Computed values

MACE-MPA-0 (machine-learned potential) predicts that a neutral oxygen vacancy (V$_\text{O}$) (3-fold site) in HfSnSiGeO$_8$ (I-4m2) (24 atoms per supercell, pure elements as reference) has a defect formation energy of 3.63 eV. MACE-MPA-0 (machine-learned potential) gives a neutral molybdenum vacancy (V$_\text{Mo}$) in NbMoGe$_4$ (Pmc2$_1$) (24 atoms per supercell, pure elements as reference) a defect formation energy of 1.56 eV. DFT (PBEsol) gives a neutral germanium vacancy (V$_\text{Ge}$) (site 1 of 2) in SnGeSi$_3$ (R3m) (30 atoms per supercell, pure elements as reference) a defect formation energy of 3.35 eV. PBEsol+D3 gives a neutral O vacancy in BaSb2O6 (P-31m) (27-atom cell, from the pure elements) (remark: doubtful: it includes the strain energy of another functional's geometry) a defect formation energy of 3.84 eV. MACE-MPA-0 (machine-learned potential) gives a neutral nitrogen vacancy (V$_\text{N}$) (next to 1 B) in AlBN$_2$ (R3m) (28 atoms per supercell, pure elements as reference) a defect formation energy of 4.34 eV. DFT (LDA) predicts that a neutral silver interstitial (Ag$_\text{i}$) in AgSbBr$_4$ (P2/m) (24 atoms per supercell, pure elements as reference) (remark: doubtful: it includes the strain energy of another functional's geometry) has a defect formation energy of 1.23 eV. PET-OMat-S (machine-learned potential) gives a neutral tellurium vacancy (V$_\text{Te}$) in PdTe$_2$ (Pa-3) (in the tellurium-rich limit, using a cell of 24 atoms) (remark: doubtful: it includes the strain energy of another functional's geometry) a defect formation energy of 0.76 eV. PET-MAD-S 1.6 (machine-learned potential) predicts that a neutral germanium interstitial (Ge$_\text{i}$) in Ge (R-3m) (referenced to the elemental phases, 32 atoms per supercell, biaxial ε$_∥$ = +2% in (111)) has a defect formation energy of 3.31 eV. PET-OMAD-S (machine-learned potential) predicts that a neutral selenium vacancy (V$_\text{Se}$) (site 4 of 6) in Sn$_2$Ge$_2$SSe$_3$ (Pm) (32 atoms per supercell, pure elements as reference) (remark: doubtful: it includes the strain energy of another functional's geometry) has a defect formation energy of 2.20 eV. DFT (PBE) gives a neutral Li interstitial in CaIn2As2 (P63/mmc) (30-atom cell, from the pure elements) a defect formation energy of 0.05 eV. DFT (PBEsol) gives a neutral aluminum-on-gallium antisite defect (Al$_\text{Ga}$) (site 3 of 3) in Ga$_3$Al$_2$N$_5$ (Cm) (30 atoms per supercell, pure elements as reference) a defect formation energy of -1.74 eV. PET-MAD-S 1.6 (machine-learned potential) gives a neutral niobium vacancy (V$_\text{Nb}$) (site 1 of 2) in Ta$_2$Nb$_3$N$_5$ (P-6m2) (40 atoms per supercell, pure elements as reference) a defect formation energy of 2.62 eV. DFT (r2SCAN) predicts that a neutral phosphorus-on-gallium antisite defect (P$_\text{Ga}$) (site 2 of 3) in Ga$_6$P$_3$Sb$_2$As (P1) (48 atoms per supercell, pure elements as reference) has a defect formation energy of 2.35 eV. PET-OMat-S (machine-learned potential) predicts that a neutral indium vacancy (V$_\text{In}$) (site 1 of 2) in bixbyite In$_2$O$_3$ (Ia-3) (in the indium-rich limit, using a cell of 40 atoms) has a defect formation energy of 8.60 eV. r2SCAN+rVV10 gives a neutral selenium vacancy (V$_\text{Se}$) (site 2 of 7) in Mo$_4$SSe$_7$ (Pm) (24 atoms per supercell, pure elements as reference) (remark: doubtful: it includes the strain energy of another functional's geometry) a defect formation energy of 2.95 eV. DFT (PBE) gives a neutral oxygen vacancy (V$_\text{O}$) (site 5 of 5) in TaNbO$_5$ (Pm) (28 atoms per supercell, pure elements as reference) a defect formation energy of 5.71 eV.